Crystal; System; Method; Remark; IE_v [eV]; Adiabatic ionisation energy to the rearranged cation [eV]; E(neutral) − E(anion) with both at the neutral equilibrium geometry [eV]; Adiabatic electron affinity EA_ad [eV]; Vertical detachment energy (VDE) of the anion [eV]
gaseous Sc(SiH3)3; name: tris(silyl)scandium; CCSD(T)//ωB97X-D3(BJ); not checked against measurements; 8.76; 6.48; 1.78; 2.12; 2.31